r2SCAN gives La2RhAl4Si2 in I4/mmm (remark: the magnetic order is undecided) a max. atomic moment of 0.12 μ_B, a μ_0M of 0.05 T and a modulus of the electron spin polarization P(E_F) of 8 %.